First-principles data

ordered Na₀.₇₅Li₀.₂₅FeO₂ in P1 | GGA-PBEsol | theoretical band gap 1.41 eV